Computed values

Within revTPSS, PbRh$_{2}$Cr in No. 139 is found to have an atomic volume of 15.6 Å^3/atom. AuAg$_{2}$Sb$_{4}$ in No. 12 (+0.5% biaxial strain in the (001) plane) was studied in HISS, where its mean density of states in a window of roughly ±0.2 eV centred on E$_{F}$ equals 0.407 states/eV per atom. Within PBEsol, Mg$_{2}$SSe in No. 123 is found to have an atomic volume of 18.8 Å^3/atom. Within HSE12, CrIBr2 in C2 (spins alternating (100) planes) (remark: doubtful: it includes the strain energy of another functional's geometry) is found to have an energy referenced to the state obtained from a ferromagnetic (FM) initial guess of 13.83 meV per Cr atom. Within PBEsol, Ru$_{6}$TiSi$_{5}$ in No. 65 (-0.5% uniaxial strain along [010]) is found to have a mean density of states in a window of roughly ±0.4 eV centred on E$_{F}$ of 0.201 states/eV per atom, a strain energy E$_{s}$ of 0.297 meV/atom and a σ (uniaxial, tension positive) of -1.488 GPa. LiMgRh8Zn2Ga4 in I4/mmm was studied in LDA (remark: doubtful: it includes the strain energy of another functional's geometry), where its formation enthalpy equals -0.60 eV per atom. In$_{2}$Ni$_{2}$Na in No. 12 was studied in r²SCAN (remark: without LO-TO splitting), where its maximum zone-center phonon frequency (no LO-TO splitting) equals 280 1/cm. Within r2SCAN0, Ag$_{4}$CaBa$_{3}$Se$_{2}$Te$_{2}$F$_{4}$ in No. 107 is found to have a calculated bandgap energy of 2.88 eV. Within r²SCAN, Ni$_{6}$Pt$_{2}$LaCaB$_{2}$ in No. 191 is found to have an atomic volume of 13.5 Å^3/atom. Within PBEsol, Mn$_{4}$V$_{3}$Ti in No. 69 is found to have a formation enthalpy of -0.32 eV per atom. HfSrSb$_{2}$O$_{8}$ in No. 164 was studied in HSE06+BSE, where its E$_{b}$^exc of the direct-exciton ground state equals 1.178 eV, its first bright exciton energy E$_{X}$ equals 2.925 eV, its strong-absorption edge at α = 10 × 10⁴ cm⁻¹ equals 2.827 eV, its reflectivity at 589 nm equals 10.96 % and its real part of the complex refractive index at 589 nm equals 1.990. Ni4Mo3WSe16 in C2 was studied in BEEF-vdW, where its formation enthalpy equals -0.19 eV per atom. Within PBEsol, CdCu$_{2}$SiS$_{2}$Te$_{2}$ in No. 5 is found to have a m$_{e}$* of 0.11 m_0. CuLaCa$_{2}$Se$_{4}$ in No. 65 was studied in PBEsol, where its atomic volume equals 24.3 Å^3/atom. Within PBEsol, UCsF$_{6}$ in No. 148 is found to have a modulus of rigidity (Hill average) of 5.65 GPa, a Young's modulus (Voigt–Reuss–Hill average) of 14.08 GPa, an elastic constant C$_{11}$ of 22.56 GPa, an elastic constant C$_{12}$ of 5.53 GPa, an elastic constant C$_{13}$ of 2.14 GPa and an elastic constant C$_{33}$ of 19.02 GPa. CuAg$_{2}$PTe$_{4}$ in No. 82 was studied in PET-MAD-S 1.6 (machine-learned potential), where its formation enthalpy equals -0.02 eV per atom.